Calculated properties

According to r2SCAN meta-GGA, near-interface Si dangling bond (back bonds: 2 Si, 1 O) in HfO₂ on Si(001) (0.4 Å into the Si from interface 1, the upper (001) face of Si against HfO2, total charge 0, reaction: Si-F + H2O → Si-OH + HF) (remark: one path at one site in one model; an end point may not be fully relaxed; not checked against measurements) has an EFS − EIS of 0.67 eV.
At the RPBE level, a regular Al-O bond near the interface of amorphous Al2O3 on amorphous SiO2 (0.6 Å into the amorphous Al2O3 from interface 1, total charge 0, reaction: among the atoms of Al-O + HF, a step that breaks Al-O, Al-O, Al-F and O-H and forms Al-F, Al-F, O-H and O-H) (remark: one path at one site in one model; not checked against measurements) shows an EFS − EIS of 0.10 eV.